Simulation summary

r2SCAN predicts that CdGa2SnO6(001) [C2/c, no. 15] (t_film = 5.5 Å) has a VBM depth below vacuum of 6.31 eV.
PBEsol predicts that InGa4PAs4(11-20) [R3m, no. 160] (t_film = 6.0 Å) has a VBM depth below vacuum of 5.08 eV.
r2SCAN predicts that RbAlS2(110) [Ama2, no. 40] (t_film = 10.5 Å) has a VBM depth below vacuum of 5.62 eV.
HSE06 gives the (11-20) surface plane of karelianite (vanadium sesquioxide) (t_film = 7.2 Å) (remark: doubtful) a VBM depth below vacuum of 5.12 eV.
rVV10 gives a two-dimensional crystal of Hf3S4Se2 [P31m, no. 157] (1-layer slab) a VBM depth below vacuum of 6.14 eV.
r2SCAN gives a (110) thin film of VCoAs (~8 Å thick, indexed on the ordered crystal's axes, outermost Co replaced by Ir) a VBM depth below vacuum of 4.96 eV.
r²SCAN+D3(BJ) gives the (010) surface of MgLa2ZrO6 [P21/c] (11.5 Å film) a VBM depth below vacuum of 5.78 eV.
LDA gives BeZnS2(010) [Pmc21, no. 26] (t_film = 18.8 Å) a VBM depth below vacuum of 6.17 eV.
LDA gives the (001) surface plane of PbO2 (lead dioxide) [C2/m, no. 12] (t_film = 8.4 Å) a VBM depth below vacuum of 7.72 eV.
rev-vdW-DF2 gives ordered Ba0.25Ca0.75Se(110) [P4/mmm, no. 123] (t_film = 15.3 Å) a VBM depth below vacuum of 4.54 eV.
PBEsol gives the (100) surface of RbSr2BiO5 [Immm] (4.2 Å film) a VBM depth below vacuum of 4.30 eV.
optPBE-vdW gives Cd4AsSe2I(100) [I-42m, no. 121] (t_film = 15.6 Å) a VBM depth below vacuum of 5.21 eV.
PBEsol predicts that a two-dimensional crystal of Sb2Se3 (antimony selenide) has a VBM depth below vacuum of 5.17 eV.
HSE06 gives a (010) thin film of YAlO3 (yttrium orthoaluminate) (approximately 11 Å thick, indexed in the unit cell of the ordered structure) a VBM depth below vacuum of 7.19 eV.
rev-vdW-DF2 gives a two-dimensional crystal of VNICl3 [P-1, no. 2] (2-layer stack) a VBM depth below vacuum of 6.54 eV.
HSE06 predicts that the (110) surface of YSO [Cmce] (5.1 Å film) has a VBM depth below vacuum of 5.40 eV.
PBEsol predicts that beta-NaFeO2-type magnesium tin nitride(100) (t_film = 11.8 Å) has a VBM depth below vacuum of 4.79 eV.
HISS gives InGa2AlP4(11-20) [P3m1, no. 156] (t_film = 7.8 Å) a VBM depth below vacuum of 6.31 eV.
PBEsol gives a two-dimensional crystal of SrGe2As2 a VBM depth below vacuum of 4.40 eV.
r2SCAN gives the (100) surface of Ba2InO3Br [P4/nmm] (10.6 Å film) a VBM depth below vacuum of 4.79 eV.
r²SCAN+rVV10 predicts that Be2ZnTe3(010) [Cc, no. 9] (t_film = 12.2 Å) has a VBM depth below vacuum of 5.44 eV.
HSE06 predicts that LaAuS2(001) [Pmma, no. 51] (t_film = 11.5 Å) has a VBM depth below vacuum of 4.92 eV.
PBEsol gives a two-dimensional crystal of ordered SnS0.25Se1.75 [Cm, no. 8] (1-layer slab) (remark: doubtful) a VBM depth below vacuum of 6.02 eV.
PBEsol gives the (010) surface of InAl2N3 [Imm2] (14.6 Å film) a VBM depth below vacuum of 5.79 eV.